- D019 Fe₃Ge(101̄0) surface (space group P6₃/mmc), thickness t = 8.8 Å: PBEsol γ_surf 1.7 J/m²
- Li₂CdSiS₄(100) surface (space group I4̄), thickness t = 5.6 Å: HSE06 electron affinity 2.6 eV
- MgZrAu₆ (space group C2/m), Ta_Zr, 1 out of 4: LDA N(E) within ~0.4 eV of E_F 0.361 states/eV per atom
- HgZnSe₂ (space group I4̄2d), Ag_Zn, 1 out of 8: HSE06 (remark: doubtful: it includes the strain energy of another functional's geometry) substitutional energy 2.3 eV
- ScBi₂SbTe₆ (space group Pm), 2D slab, 2 layers thick: rVV10 (remark: doubtful) conduction-band effective mass 0.19 mₑ
- Sc₄Ru₂PdGa(112̄0) surface (space group R3̄m), thickness t = 4.5 Å: HSE06 (remark: doubtful: it includes the strain energy of another functional's geometry) γ_surf 1.5 J/m²
- ZrIrGa5 (space group P4/mmm), neutral Ir-on-Ga antisite (12-fold site), 28-atom cell, from the pure elements: HSE06 (remark: doubtful: it includes the strain energy of another functional's geometry) formation energy E_f -2.2 eV
- Cs2AgGaCl6 (space group Fm-3m): PBEsol mean atomic volume 26 Å3/atom
- SbTe (space group P-3m1), Bi substituting for Sb (site 1 of 3), 1 in 24: B1WC (remark: doubtful) calculated largest gap near E_F 0.293 eV, calculated energy gap between occupied and unoccupied states 0.293 eV
- Y₃ScAl₄(110) surface (space group P4/mmm), thickness t = 7.4 Å: r²SCAN+D3(BJ)-ATM γ_surf 1.4 J/m²
- MgNi₂In(101̄0) surface (space group P6₃/mmc), thickness t = 3.7 Å: LDA N(E) within ~0.2 eV of E_F 0.863 states/eV per atom
- LaAg₂Al₂ (space group I4/mmm): WC N(E) within ~0.2 eV of E_F 0.637 states/eV per atom
- TaNb₂W₃C₃ (space group P3m1): r²SCAN+SOC N(E) within ~0.4 eV of E_F 0.349 states/eV per atom
- TiMn2Sb (space group Fm-3m): r2SCAN (remark: doubtful) N(E) within ~0.4 eV of E_F 0.635 states/eV per atom, spin polarization near the Fermi level -34.39 %, maximum spin magnetic moment on a single atom 2.911 μ_B
- PdNi₄Cu₃ (space group P2/c): r²SCAN+rVV10 (remark: doubtful: the average over energy may be far from the value at the Fermi level itself, and can even change the other way) spin polarization near the Fermi level -62.82 %
- Sc₄RhAg₃ (space group P4/mmm): PBEsol mean atomic volume 19 Å3/atom